transition-state theory on rev-vdW-DF2//r2SCAN+rVV10 run on clean Ru(0001), reaction [C6H17N2Si]* + Ti(NMe2)4 → NMe2* + [C6H17N2Si]Ti(NMe2)3* (Ti(NMe2)4 = tetrakis(dimethylamido)titanium) at a full inhibitor layer of bis(dimethylamino)dimethylsilane (bound by SiMe2(NMe2)2 → SiC6H17N2* + ½ H2; 1.9 per nm²), less one molecule per cell,, 1.57 nm² cell, gas at 10 Pa (remark: not checked against measurements; from a constrained structure, not a true saddle; with estimated vibrations) finished: log10 of the first-order rate constant for reaction of the adsorbed species, in s⁻¹, at 250 °C = -15.5
DFT (r2SCAN) run on amorphous InGaZnO4 with a low mass density of 4.75 g cm⁻³, Ga atom (bonded to 4 O; 3.02 Å from the defect) at an O vacancy (charge 0; the missing O was bonded to 2 In and 1 Zn; nearest metals Zn at 1.6 Å, In at 1.9 Å, In at 2.5 Å, Ga at 3.0 Å and Ga at 3.5 Å) (remark: not checked against measurements; a learned potential made the glass; with the core hole its sign may differ) finished: initial-state ΔBE(Ga 1s) vs. the Ga mean in the defect-free film = 0.31 eV, Ga 1s binding energy shift in the initial-state approximation, relative to the same atom without the defect = -0.03 eV
r2SCAN+rVV10 run on clean wurtzite ZnO(10-10), N atom (in C4H12HfN2; bonded to 2 C and Hf, and to Zn of the surface; one of 2 alike) of the adsorbed product of the step Hf(NMe2)3* → Hf(NMe2)2* + NMe2* (earlier: Hf(NMe2)4 dissociates at its bond to NMe2), coverage 0.75 per nm² (remark: the product may have lower forms) finished: bonded N–C distance = 1.47 angstrom, bonded N–Hf distance = 2.32 angstrom, interatomic distance of the N-Zn bond (adsorbate to substrate) = 2.07 angstrom, perpendicular height above the outermost heavy atom of the adsorbate-free substrate = 1.7 angstrom
G0W0 from r2SCAN + r2SCAN relaxation energies run on germanium (Ge), B at an interstitial site (remark: an unsure finite-size correction; a lower state may be missing; the guest may have taken a host atom's site; spin-orbit coupling matters here, and is left out; a charge may not be stable; not converged with the cell's size; not checked against measurements) finished: (+/0) thermodynamic transition level above the valence band edge = 0.55 eV
optB88-vdW//rev-vdW-DF2 run on reaction Ta((CH3)3CNH)(NH2)* → Ta((CH3)3CNH)(NH)* + H* on N-terminated ε-TaN(10-11) (remark: the same calculation in rev-vdW-DF2 missed its lab check) finished: activation energy (Ea) relative to the adsorbed reactant state = 1.08 eV
DFT (PBEsol) run on a (100) superlattice of rutile TiO2 and SiO2, 3 and 3 cation planes in turn, stress-free, space group P2/m, the ideal rutile cell's axes (remark: the same calculation in r2SCAN+rVV10 missed its lab check; undoped rutile TiO2 comes out much too soft) finished: ω_soft (E ∥ a) = 317 cm⁻¹, soft-mode frequency along the b axis = 212 cm⁻¹, soft-mode frequency ωs in the c direction = 110 cm⁻¹, proportion of the ionic dielectric response along a arising from the soft phonon = 0.63, fraction of the b-axis ionic permittivity due to the soft mode = 0.30, relative weight of the soft mode in the phonon part of the permittivity (E ∥ c) = 0.36
transition-state theory with Eckart tunneling on PW6B95-D3(BJ)//ωB97X-D3(BJ) run on the gas-phase oxidative addition Ir(Me-amd)(CO)2 + H2 → IrH2(Me-amd)(CO)2, Me-amd: N,N'-dimethylacetamidinate (remark: the same calculation in ωB97M-V missed its lab check on rates; may be far slower at low pressure) finished: log10 of the high-pressure-limit rate constant (cm³ molecule⁻¹ s⁻¹) at 100 °C = -24.5, log10 of the high-pressure-limit rate constant (cm³ molecule⁻¹ s⁻¹) at 200 °C = -21.8, log10 of the high-pressure-limit rate constant (cm³ molecule⁻¹ s⁻¹) at 300 °C = -20.1, log10 of the high-pressure-limit rate constant (cm³ molecule⁻¹ s⁻¹) at 400 °C = -18.9
DFT (r2SCAN) run on silicon (Si) (Fd-3m), ordered B-for-Si substitution (1 per 32 Si sites), neutral Si31B cell of symmetry I-43m, in shear on (111) along [11-2], other stresses relaxed (remark: not checked against measurements; earlier instabilities weren't tested) finished: τ_ideal (true shear stress, first peak) = 9.47 GPa, γ_eng at τ_peak = 31.5 %, Δτ_ideal/τ_ideal(pure host) = 0.1 %
DD-PBE0 on HSE06 geometries run on baddeleyite-type hafnia, complex formed by an O-site vacancy and H at an interstitial site, charge -2, spin 1/2, on the O site with 4 Hf at a mean 2.20 Å, about C1 symmetry, nucleus: O with 4 Hf at 2.11 to 2.27 Å, 2.27 Å from the atom with the most spin finished: ¹⁷O A_iso = -5.92 MHz, uniaxial hyperfine constant b of the oxygen-17 nucleus (A∥ = a + 2b) = -2.89 MHz, spin density integrated over the atom's Voronoi cell = 0.040 electrons
hybrid DFT (HSE06) run on O vacancy with added NH near the a-Al2O3/a-InGaZnO4 interface, 6.4 Å into the amorphous InGaZnO4 from interface 1 (remark: one site in one model; the passivant doesn't stay bonded at the defect) finished: total spin magnetisation in charge state +2 = 0.00 μB
r2SCAN-D4//ωB97X-D3(BJ) run on the gas-phase dissociative electron attachment e⁻ + MoOCl(NMe2) → MoCl(NMe2) + O⁻ (remark: not checked against measurements; a ground state's spin is unsure) finished: thermochemical onset at 0 K = 5.15 eV
LAK with a full core hole on r2SCAN geometries run on amorphous In-Ga oxide (In:Ga = 3:1), O atom (of a hydroxyl; neighbours In at 2.19 Å (which has 6 O), In at 2.29 Å (6 O), In at 2.33 Å (6 O); H at 0.992 Å; 0.99 Å from the defect) at interstitial H (charge +1; as a hydroxyl; nearest metals In at 2.7 Å, In at 2.8 Å, In at 2.8 Å, In at 3.0 Å and In at 3.0 Å), 1 eV broadening, energy scale calibrated to ZnO's measured peak (remark: not checked against measurements; a learned potential made the glass; includes a lasting rearrangement of the glass) finished: O K-edge XANES peak height (absolute cross section, peak 1 of 2) = 0.63 Mb, O K-edge absorption cross section at the 2nd of 2 peaks = 1.52 Mb
rev-vdW-DF2 run on the reaction CH3CH2CH3* → CH3CHCH3* + H* on Mo/Si-terminated tetragonal MoSi2(110) (remark: not checked against measurements) finished: ΔEr (each adsorbed species calculated separately) = 0.43 eV
transition-state theory on r2SCAN+rVV10 run on amorphous Ta2O5 network, reaction Ta-O + H2O → Ta-OH + H-O of one molecule with one Ta-O bond, at one 2.06 Å bond picked for a low transition state, with the attacked Ta bonded to 5 O, and the leaving O to 2 Ta at an angle of 139° to the bond (remark: not checked against measurements; a learned potential made the glass; other bonds change too; may be several orders of magnitude too high; the search is unsure in glasses with a metal; the attacked bond doesn't fully break; no tunnelling or back reaction) finished: reaction rate per bond at 25 °C in equilibrium with a gas reservoir at 1 bar (log10 of the value in s⁻¹) = 8.4
DFT-LDA run on zinc blende ZnO with Mg on 25% of the cation sites, stress-free, one quasi-random Zn36Mg12O48 cell (remark: not checked against measurements) finished: total energy relative to the wurtzite structure = 15.1 meV per formula unit
B3LYP-D4/C-PCM run on first transition state in the aqueous cleavage of the Ge-Ge bond of Ge(GeH3)3-GeH3 (a cluster model of germanium) by OH⁻, 3 further explicit waters, etchant at 1 mol/L, direct path with no adduct; at this point: Ge-O forms, Ge-Ge breaks and H transfer finished: Ge(central)–Ge(leaving) bond length = 2.762 angstrom, imaginary frequency magnitude = 62 cm⁻¹, Ge···O distance for the bond being formed = 2.106 angstrom, angle between the forming bond and the leaving-group bond = 177 degrees
transition-state theory on HSE06-D3(BJ)//r2SCAN+rVV10 run on model SiOCH: methylated a-SiO2, 2.8 Si-CH3 nm⁻², 1.4 OH nm⁻², reaction Ru(tmm)(CO)3 → Ru(tmm)(CO)2* + CO (Ru(tmm)(CO)3 = tricarbonyl(trimethylenemethane)ruthenium) at a full inhibitor layer of butyl(dimethylamino)dimethylsilane (bound by SiMe2(nBu)(NMe2) + H* → SiC6H15* + C2H7N; 0.7 per nm²), 1.45 nm² cell, gas at 10 Pa (remark: not checked against measurements; one patch of a glass that a learned potential made; the slab may have a lower form; with estimated vibrations) finished: EA (Arrhenius) for volatile product desorption at 250 °C = 0.20 eV, log10[k_des(product) (s⁻¹)] at 250 °C = 12.1
DFT (r2SCAN) run on bulk SiGe (F-43m) in which 0.926% of the silicon sites are occupied by antimony (impurity density 2.2×10²⁰ cm⁻³), ordered alloy, periodic array of neutral dopants, at the undoped r2SCAN lattice, no spin-orbit coupling (remark: the same calculation in HSE06 missed its lab check) finished: calculated doping-induced band gap change between the host-like band edges = -0.009 eV
transition-state theory on RPBE with r2SCAN+rVV10's prefactor run on single adatom of Ru on W(110) with one quarter of its top-layer sites taken by Pb (remark: not checked against measurements; the adatom is metastable, as it's lower once it enters or rearranges the surface; the added element's arrangement is assumed) finished: k_hop per path along the easiest direction (T = 25 °C) = 1.9e-12 s⁻¹, k_hop per path along the easiest direction (T = 100 °C) = 1.2e-07 s⁻¹, k_hop per path along the easiest direction (T = 250 °C) = 0.036 s⁻¹, k_hop per path along the easiest direction (T = 400 °C) = 39 s⁻¹
DFT (PBEsol) run on iridium dioxide (IrO2) (P4_2/mnm), r2SCAN structure finished: G/A (ballistic) across (001) = 0.529 ×10¹⁵ S/m², G/A (ballistic) across (100) = 0.686 ×10¹⁵ S/m², G/A (ballistic) across (110) = 0.649 ×10¹⁵ S/m², G/A (ballistic) across (101) = 0.583 ×10¹⁵ S/m², G/A (ballistic) across (111) = 0.611 ×10¹⁵ S/m²
r2SCAN-D4//ωB97X-D3(BJ) run on gas-phase reaction HN(CH3)2 + Si(OH)(OSiH3)3 → H2O + Si(OSiH3)3(N(CH3)2), second reactant: a molecular model of a lone silanol; surface modeled: silica (remark: not checked against measurements) finished: TS enthalpy at 298 K relative to separated reactants (singlet pathway, step 2 of 2) = 67.6 kJ/mol
DFT (r2SCAN) run on amorphous InZnO_x (In/Zn = 5/1), O atom (bonded to 3 In and 1 Zn; 4.00 Å from the defect) at an O vacancy holding two H (charge +2; as one H on metal and a hydroxyl; the missing O was bonded to 3 In; nearest metals In at 2.1 Å, In at 2.1 Å, In at 2.3 Å, In at 3.4 Å and In at 3.6 Å) (remark: not checked against measurements; a learned potential made the glass; includes a lasting rearrangement of the glass; without the cell's charged background, about 0.2 eV higher per unit of positive charge; with the core hole its sign may differ) finished: initial-state ΔBE(O 1s) vs. the O mean in the defect-free film = 0.22 eV, O 1s binding energy shift in the initial-state approximation, relative to the same atom without the defect = 0.03 eV
scalar-relativistic Hartree-Fock run on free pair of neutral cobalt and antimony atoms, lowest electronic state found, spin-unrestricted (remark: unlike r2SCAN's) finished: N↑ − N↓ at 0.35 Å separation = 4, N↑ − N↓ at 1.3 Å separation = 4, N↑ − N↓ at 1.4 Å separation = 4, N↑ − N↓ at 1.5 Å separation = 4, N↑ − N↓ at 1.6 Å separation = 4, N↑ − N↓ at 2.2 Å separation = 2
harmonic transition-state theory on r2SCAN+rVV10//rev-vdW-DF2 run on the reaction RhO(EtCp)* → RhO* + (EtCp)* on Rh(211) (remark: the same calculation in rev-vdW-DF2 missed its lab check on barriers; a bond is so stretched that an adsorbate may be little more than its pieces; the saddle has no imaginary mode on a rigid slab; the barrier may be far too high, as the path may not begin at the reactant's lowest pose; the slab's lower magnetic state isn't used) finished: log10 of the forward rate constant in s⁻¹ at 200 °C = 9.5, log10 of the forward rate constant in s⁻¹ at 300 °C = 10.1, log10 of the forward rate constant in s⁻¹ at 400 °C = 10.5